Formula, Symmetry, Case, Method, Result
tetragonal Ga2 Mg1 Te4, "I-4, no. 82", -, "AMSET without the carriers' screening of phonons (r²SCAN's bands fitted to HSE06's, with spin-orbit coupling)", mobility of holes at 600 K by AMSET 23 cm²/(V s); peak power factor with holes at 600 K by AMSET 13.9 μW/(cm K²); Seebeck coefficient with 10¹⁹ holes per cm³ at 600 K by AMSET 406 μV/K; peak figure of merit with holes at 600 K for an assumed lattice 0.58; mobility of holes at 600 K by AMSET along the second-best axis 22 cm²/(V s); rate at which polar phonons scatter holes in the pure crystal at 600 K 96.8 per ps
Ag2GaAlTe4, I-4, -, "AMSET without the carriers' screening of phonons (r²SCAN's bands fitted to HSE06's, with spin-orbit coupling)", mobility of holes at 600 K by AMSET 52 cm²/(V s); peak power factor with holes at 600 K by AMSET 16.9 μW/(cm K²); Seebeck coefficient with 10¹⁹ holes per cm³ at 600 K by AMSET 339 μV/K; peak figure of merit with holes at 600 K for an assumed lattice 0.57; mobility of holes at 600 K by AMSET along the second-best axis 48 cm²/(V s); rate at which polar phonons scatter holes in the pure crystal at 600 K 61.1 per ps
cubic ordered Ga0.875Al0.125As, "F-43m, no. 216", -, "AMSET without the carriers' screening of phonons (r²SCAN's bands fitted to HSE06's, with spin-orbit coupling)", mobility of holes at 600 K by AMSET 116 cm²/(V s); peak power factor with holes at 600 K by AMSET 38.8 μW/(cm K²); Seebeck coefficient with 10¹⁹ holes per cm³ at 600 K by AMSET 365 μV/K; peak figure of merit with holes at 600 K for an assumed lattice 1.05; mobility of holes at 600 K by AMSET along the second-best axis 116 cm²/(V s); rate at which polar phonons scatter holes in the pure crystal at 600 K 28.9 per ps
orthorhombic Cu2 Mg1 Se4 Si1, "Pmn2_1, no. 31", -, "AMSET without the carriers' screening of phonons (r²SCAN's bands fitted to HSE06's, with spin-orbit coupling)", mobility of holes at 600 K by AMSET 15 cm²/(V s); peak power factor with holes at 600 K by AMSET 8.8 μW/(cm K²); Seebeck coefficient with 10¹⁹ holes per cm³ at 600 K by AMSET 400 μV/K; peak figure of merit with holes at 600 K for an assumed lattice 0.34; mobility of holes at 600 K by AMSET along the second-best axis 8 cm²/(V s); rate at which polar phonons scatter holes in the pure crystal at 600 K 113.2 per ps
monoclinic Ba1 P2 Si1, "C2/c, no. 15", "temperature: 600, bands: hse06, carriers: holes, doping: 19", "AMSET (r²SCAN's bands fitted to HSE06's, with spin-orbit coupling)", mobility of holes at 600 K by AMSET 1 cm²/(V s); mobility of holes at 600 K by AMSET along the second-best axis 2 cm²/(V s); share of polar phonons in the pure crystal's scattering of holes at 600 K 98 %; rate at which polar phonons scatter holes in the pure crystal at 600 K 521.1 per ps; mobility with 10¹⁹ holes per cm³ at 600 K by AMSET 2 cm²/(V s); conductivity with 10¹⁹ holes per cm³ at 600 K by AMSET 3 S/cm
chalcopyrite CuGaTe2, -, "temperature: 600, bands: hse06, carriers: holes, doping: 19", "AMSET without the carriers' screening of phonons (r²SCAN's bands fitted to HSE06's, with spin-orbit coupling)", mobility of holes at 600 K by AMSET 112 cm²/(V s); mobility of holes at 600 K by AMSET along the second-best axis 110 cm²/(V s); share of polar phonons in the pure crystal's scattering of holes at 600 K 89 %; rate at which polar phonons scatter holes in the pure crystal at 600 K 31.7 per ps; mobility with 10¹⁹ holes per cm³ at 600 K by AMSET 80 cm²/(V s); conductivity with 10¹⁹ holes per cm³ at 600 K by AMSET 127 S/cm
Sn2SiTe6, C2/c, -, "AMSET without the carriers' screening of phonons (r²SCAN's bands fitted to HSE06's, with spin-orbit coupling)", mobility of holes at 600 K by AMSET 14 cm²/(V s); Seebeck coefficient with 10¹⁹ holes per cm³ at 600 K by AMSET 325 μV/K; mobility of holes at 600 K by AMSET along the second-best axis 11 cm²/(V s); rate at which polar phonons scatter holes in the pure crystal at 600 K 125.9 per ps; share of polar phonons in the pure crystal's scattering of holes at 600 K 82 %; conductivity with 10¹⁹ holes per cm³ at 600 K by AMSET 18 S/cm
rhombohedral Nb1 Ni2 Pb2 Sc1, "R3m, no. 160", -, "AMSET without the carriers' screening of phonons (r²SCAN's bands fitted to HSE06's, with spin-orbit coupling)", mobility of holes at 600 K by AMSET 39 cm²/(V s); peak power factor with holes at 600 K by AMSET 52.2 μW/(cm K²); Seebeck coefficient with 10¹⁹ holes per cm³ at 600 K by AMSET 375 μV/K; peak figure of merit with holes at 600 K for an assumed lattice 1.40; mobility of holes at 600 K by AMSET along the second-best axis 56 cm²/(V s); rate at which polar phonons scatter holes in the pure crystal at 600 K 33.2 per ps